Calculated properties

At the HSE06 level, Mn2Si(P2O7)2 in C2/c, No. 15 shows a computed minimum direct band gap of 5.58 eV.
According to HSE06, Y2ScIn3Se6 in C2/m, No. 12 has a computed minimum direct band gap of 1.43 eV and a computed energy gap including spin-orbit interaction of 0.95 eV.
At the HSE06 level, LiInSi2O6 clinopyroxene shows a computed minimum direct band gap of 5.84 eV and a computed energy gap including spin-orbit interaction of 5.69 eV.
At the HSE06 level, MgH2 in Pbca shows a computed minimum direct band gap of 2.95 eV and a computed energy gap including spin-orbit interaction of 2.95 eV.
According to HSE06, PbInAlCl6 in P312, No. 149 has a computed minimum direct band gap of 4.15 eV, a computed energy gap including spin-orbit interaction of 3.42 eV and a computed lowest direct bandgap including spin-orbit interaction of 3.57 eV.
According to r²SCAN+U, LiTiSi2O6 pyroxene has a computed minimum direct band gap of 1.85 eV.
According to HSE06, Ba6Gd2W3O18 in R-3m, No. 166 has a computed minimum direct band gap of 4.15 eV and a computed energy gap including spin-orbit interaction of 4.03 eV.
According to HSE06, CaPtF6 in P-31c, No. 163 has a computed minimum direct band gap of 4.86 eV, a computed energy gap including spin-orbit interaction of 4.71 eV and a computed lowest direct bandgap including spin-orbit interaction of 4.71 eV.